Compound & Space group & Case & Theory & Result \\
\hline
RuCu$_4$Al$_{10}$ & R$\bar{3}$m, #166 & +1.6% isotropic strain within the (0001) plane & MACE-MPA-0 (machine-learned potential) & energy relative to the unstrained cell 4.639 meV/atom; mean in-plane stress, positive in tension 2.784 GPa \\
SnSiC$_2$ & Pmm2, #25 & - & DFT-PBEsol & volume 14.7 Å³ per atom \\